Formula, Space group, Case, Functional, Remark, Net spin on the atom (in its Voronoi cell) [electrons], Net d spin on the atom (in its PAW sphere) [electrons]
polar orthorhombic HfO2, No. 29, "complex of substitutional N on the O site and substitutional Ti on the Hf site (NO–TiHf), charge 0, spin 1/2, on the O site with 3 Hf at a mean 2.10 Å, about C1 symmetry, nucleus: Hf with 6 O at 2.02 to 2.26 Å and 1 N at 2.26 Å, 2.26 Å from the atom with the most spin", hybrid DFT (HSE06), this charge is never the stable one; the electron may be partly the host's own, -0.005, -0.007